formula & symmetry & theory & diffusion Monte Carlo cohesive energy [eV per atom] \\
\hline
MgAl2Te2S2 & R-3m & diffusion Monte Carlo on cohesion (with LDA's fixed nodes) & 3.90 \\
SiAs$_{4}$Se$_{8}$ & P-4 & diffusion Monte Carlo on cohesion (with LDA's fixed nodes) & 3.02 \\
ScHBr$_{2}$ & P6$_{3}$/mmc & diffusion Monte Carlo on cohesion (with LDA's fixed nodes) & 3.79 \\
Sc2OSe2 & C2/m & diffusion Monte Carlo on cohesion (with LDA's fixed nodes) & 5.66 \\